1. TiMoSi2 (space group Cm): r2SCAN volume 14 Å³ per atom
2. Ni₃Fe₂GeO₈ (space group #166): r2SCAN+U shear modulus 78 GPa, Young's modulus 207 GPa
3. GeMo₂O₈ (space group #12), NSP calculation: r2SCAN+U theoretical least direct gap 3.59 eV
4. FeCoGa₂ (space group #123): r2SCAN volume 12 Å³ per atom
5. CoNiIr₃In₂ (space group #39): r2SCAN density 14.73 g/cm³, energy above competing phases 120 meV/atom, cohesive energy 5.09 eV/atom, states at Fermi level 0.55 per eV per atom
6. BaLaMnF₇ (space group #14): r2SCAN+U density 5.19 g/cm³, energy above competing phases 19 meV/atom
7. Cr₂Mn₃ (space group #139), (101) face: r2SCAN+rVV10 work function 4.0 eV
8. ZrSi₄ (space group #63): r2SCAN magnetic moment 0.0 μB per atom
9. Fe₅CoPd₂N₂ (space group #139): r2SCAN density 8.50 g/cm³, energy above competing phases 20 meV/atom, cohesive energy 4.73 eV/atom, states at Fermi level 0.51 per eV per atom
10. La₆Fe₂Ga (space group #71): r2SCAN volume 29 Å³ per atom
11. TiTcO₄ (space group #30): r2SCAN volume 11 Å³ per atom
12. NbMo₂N₃ (space group #31): r2SCAN density 8.75 g/cm³, energy above competing phases 41 meV/atom, cohesive energy 6.11 eV/atom, states at Fermi level 0.24 per eV per atom